Simulation summary

crystal & space group & case & theory & result \\
\hline
Mo2Si & I4/mcm & +1.8% shear strain between [100] and [001] & r2SCAN meta-GGA & mean distance to the nearest neighbour 2.510 Å; shortest distance from Mo to its first shell of neighbours 2.535 Å; longest distance from Mo to its first shell of neighbours 3.162 Å \\
MgHgTe2 & R3m & on the lattice of MgCdTe2 & r2SCAN meta-GGA & mean distance to the nearest neighbour 2.808 Å; mean distance from the Hg site to its 4 nearest neighbours 2.841 Å \\
Y3O & P6322, No. 182 & same cell size and shape as Sc3O & r2SCAN meta-GGA & mean distance to the nearest neighbour 2.266 Å; mean distance from the Y site to its 2 nearest neighbours 2.266 Å \\
AgSiF6 & P-1 & - & GGA-PBEsol & mean distance to the nearest neighbour 1.750 Å; lattice constant a 4.856 Å; lattice constant c 5.231 Å; mean distance from the Si site to its 6 nearest neighbours 1.704 Å \\